Simulation summary

NbAuIn (P63/mmc)
functional: AM05
heat of formation: 0.0 eV atom⁻¹

Mn2Pt3Ni2 (#8)
functional: optPBE-vdW
remark: doubtful: it includes the strain energy of another functional's geometry
heat of formation: -0.1 eV atom⁻¹

Y3AlO6 (#146)
functional: MACE-MPA-0 (machine-learned potential)
heat of formation: -3.5 eV atom⁻¹

BeHgGe2As4 (#39)
functional: SOGGA11
remark: doubtful: it includes the strain energy of another functional's geometry
heat of formation: 0.0 eV atom⁻¹

BaVSSe2 (#38), ferromagnetic order
functional: vdW-DF-cx
remark: doubtful: it includes the strain energy of another functional's geometry
heat of formation: -1.5 eV atom⁻¹

BaBi2O4 (#63)
functional: r²SCAN
heat of formation: -1.7 eV atom⁻¹

Hf4CAs (#109)
functional: SevenNet-0 (machine-learned potential)
heat of formation: -0.5 eV atom⁻¹

Re4Se3Te5 (#8)
functional: PET-OMAD-S (machine-learned potential)
remark: doubtful: it includes the strain energy of another functional's geometry
heat of formation: 0.0 eV atom⁻¹

YNbGe (#139)
functional: vdW-DF3-opt2
remark: doubtful: it includes the strain energy of another functional's geometry
heat of formation: -0.7 eV atom⁻¹

MnGaO3 (P63/mmc)
functional: WC
remark: doubtful: it includes the strain energy of another functional's geometry
heat of formation: -1.6 eV atom⁻¹

Ti2Ir3Ru3 (#164)
functional: GGA-PBEsol
heat of formation: -0.4 eV atom⁻¹

Zr6RuSe (#2)
functional: MACE-MPA-0 (machine-learned potential)
heat of formation: -0.3 eV atom⁻¹